Calculated properties

DFT (r2SCAN) predicts that the vacancy-H pair (V_S–H_i) in 2H-WS2 (2H polytype, at the measured lattice, charge +1, atom: S with 3 W at 2.39 to 2.41 Å, 4.0 Å from the defect) has a ground-state partial charge on sulfur from Bader analysis of -0.64 e and a Δq_Bader(S) relative to the pristine bulk of 0.04 e.
DFT (r2SCAN) predicts that S substituting for Cu at an extrinsic stacking fault (ESF) on (111) in Cu (space group Fm-3m, No. 225) has a Q_Bader(S), site nearest the fault plane of -0.75 e, a dNN(S), site closest to fault plane of 2.557 Å, a Bader charge of S far from the fault of -0.75 e, a nearest-neighbor distance of S far from the fault of 2.559 Å and a V_rel (far from the fault) of 4.0 Å³.
r2SCAN on r2SCAN+rVV10 geometries gives an S atom (bonded to H and C, and to 2 Mo of the surface) of intact adsorbed MeSH on clean Mo(110) (areal coverage of 0.89 per square nanometer) (remark: at best metastable, as a reacted form is lower) an initial-state Bader charge of S (no core hole) of -0.20 e, a final-state partial charge on S from Bader analysis, including the charge of the core hole of -0.38 e and a ΔN_Bader of the adsorbate (core-hole state minus ground state, overestimates charge transfer) of 0.77.
r2SCAN on r2SCAN+rVV10 geometries gives an S atom (in C2H5S; bonded to C, and to La of the surface; accepting 4 H bonds from O) of reacted EtSH (split into C2H5S (on La) and H (on O)) on (0001)-oriented hexagonal La2O3 with a hydroxylated surface carrying 10.0 OH sites per nm² (areal coverage of 0.83 per square nanometer) (remark: one of several forms of this termination; the surface is metastable, as it has a lower form; other products may be lower; a little less sure, as it converged slowly) a final-state partial charge on S from Bader analysis, including the charge of the core hole of -0.34 e and a ΔN_Bader of the adsorbate (core-hole state minus ground state, overestimates charge transfer) of 0.23.